Calculated properties

compound, space group, case, theory, "shortest Cl–O bond length, q = +5 [Å]", "shortest Cl–Ga bond length, q = +1 [Å]"
α-gallium(III) oxide, "R3̄c, #167", chlorine in an interstitial position (Clᵢ), DD-RSH-CAM, 1.48, 2.21